| Compound | System | Theory | Remark | Defect relaxation volume in charge state -2 at E_F = E_VBM [Å³] | Relaxation volume (charge state -2, electron reservoir at the CBM) [Å³] | dE_f/dε_∥ ((001) biaxial strain, tension positive, charge state -2, E_F = E_VBM) [meV/%] | Strain sensitivity of the defect formation energy under [100] uniaxial tensile stress, signed minimum over orientations (q = -2, Fermi level at VBM) [meV/%] | Formation energy change per unit tensile strain under [100] uniaxial stress, highest value over orientations, q = -2, E_F at the valence band maximum [meV/%] |
|---|---|---|---|---|---|---|---|---|
| 4H-silicon carbide | oxygen-beryllium pair (Oᵢ–Be_Si), ground-state configuration in each charge state | r²SCAN | not checked against measurements | 7.8 | 7.1 | -16 | -24 | 28 |